First-principles data

With r2SCAN meta-GGA, we obtain for MnCdSe2 (P-3m1) (1 + 1 superlattice) an electron effective mass m* of 0.11 m0.

Calculations on Cu₃KCsRbP₂ (No. 160) (1 + 1 superlattice) with DFT (PBEsol) yield an electron effective mass m* of 0.45 m0.

Calculations on GaAgS₂ (No. 156) with DFT (PBEsol) yield an electron effective mass m* of 0.29 m0.

Calculations on SnTiS₄ (No. 74) (1 + 1 superlattice) with r2SCAN meta-GGA yield an electron effective mass m* of 0.24 m0.

With WC, we obtain for SnS₂ (No. 122) an electron effective mass m* of 0.37 m0.

Measurements on TiS2 (C6 (CdI2 type), P-3m1) find an electron mass of 1.5 m_e (9e+20 carriers per cm³, 298 K, n-type, slightly Ti-rich). Calculations on TiS2 (I-42d) with r2SCAN meta-GGA yield an electron effective mass m* of 1.20 m0.

With r2SCAN meta-GGA, we obtain for CsRbMg2Sb2 (P4mm) an electron effective mass m* of 0.30 m0.

With r2SCAN meta-GGA, we obtain for SnAuAgO₂ (No. 15) an electron effective mass m* of 0.45 m0.

Calculations on CdZnHg₂S₄ (No. 6) (2 + 2 superlattice) with DFT (PBEsol) (remark: doubtful: the gap is so narrow that the bands may be inverted) yield an electron effective mass m* of 0.05 m0.

Calculations on HfZnO₃ (No. 161) with HSE06 hybrid DFT yield an electron effective mass m* of 0.40 m0.

With DFT (PBEsol), we obtain for GaAlBeTe₄ (No. 82) (1 + 1 superlattice) an electron effective mass m* of 0.33 m0.

Calculations on wolframite-type NbGaO₄ with DFT-LDA yield an electron effective mass m* of 1.04 m0.

Calculations on Zn₂Mg₂SSe₃ (No. 8) with HLE16 yield an electron effective mass m* of 0.24 m0.

With mBJ, we obtain for AlCoBe₄ (No. 216) an electron effective mass m* of 4.00 m0.

With DFT-LDA, we obtain for Cd₂Ag₂RbCsSe₄ (No. 115) (1 + 1 superlattice) an electron effective mass m* of 0.11 m0.

Calculations on AuAgSr₂Ba₂O₄F₂ (No. 12) (4 + 4 superlattice) with HISS+SOC yield an electron effective mass m* of 1.21 m0.